Calculations on Pt3PdSb2 in #12 with r2SCAN yield an average Bader volume of Pd of 16.7 Å3, an average Bader volume of Pt of 19.3 Å3 and an average Bader volume of Sb of 17.3 Å3.

With r2SCAN, we obtain for Ni7Ge4 in #44 a C44 of 45.7 GPa, a C55 of 61.7 GPa and a C66 of 45.4 GPa.

With HSE06, we obtain for C13H12Cl3N3Zn in P-1 a theoretical bandgap of 2.5 eV.

Calculations on ScZrPTe in R3m with r2SCAN yield a number of electrons in occupied 3d states per Sc atom of 2.0, an occupied Sc 3d band center relative to the Fermi level of -2.58 eV, a number of electrons in occupied 4d states per Zr atom of 3.2, an occupied Zr 4d band center relative to the Fermi level of -3.14 eV, a number of electrons in occupied 3p states per P atom of 3.9 and an occupied P 3p band center relative to the Fermi level of -3.99 eV.

With r2SCAN, we obtain for Ti3ZnAl in Cmcm an incompressibility of 112 GPa.

Calculations on CeGaO3 (cerium gallate) in #62 with r2SCAN+U shifted to the HSE06 gap yield a refractive index extrapolated to infinite wavelength of 2.03, an ε_inf of 4.14, a real part of the complex refractive index at 589 nm of 2.07, a Δn(λ → ∞) of 0.029, a double refraction for 589 nm light of 0.032 and an Abbe number of 42.

With r2SCAN, we obtain for Ga2AgY3 in #164 an elastic shear modulus of 32.2 GPa, a tensile modulus of 84.0 GPa, a lateral contraction ratio ν of 0.31, a theoretical density of 6.12 g/cm3, a hydrostatic bulk modulus of 71.9 GPa and an A_U of 1.0.

With HSE06, we obtain for TlAtCl4 in #70 a theoretical bandgap of 2.6 eV.

Calculations on Rh3Tl2NaO8 in #160 with r2SCAN yield a Tl-6s N(E_F) per eV per Tl atom of 0.030, a Tl-6p N(E_F) per eV per Tl atom of 0.018, a Rh-4d N(E_F) per eV per Rh atom of 0.23 and an O-2p N(E_F) per eV per O atom of 0.050.

With r2SCAN, we obtain for PdCoSb in #129 a number of electrons in occupied 5p states per Sb atom of 3.4 and an occupied Sb 5p band center relative to the Fermi level of -4.44 eV.

With r2SCAN+rVV10, we obtain for CdSrBaAsP in #36 a m_e* (DOS) of 0.21 m_0, a conduction-band effective DOS at 300 K of 2.4e+18 per cm³, an energy difference between the first and second conduction bands of 0.42 eV, a hole mass of 0.46 m_0, a DOS effective mass m*_DOS (holes) of 0.55 m_0 and an effective density of states in the valence band at 300 K of 1e+19 per cm³.

With r2SCAN, we obtain for Ca2MgPd3Sn4 in P-4m2 a wavelength of the reflectance dip of 470 nm and a reflectance at the dip minimum of 31 %.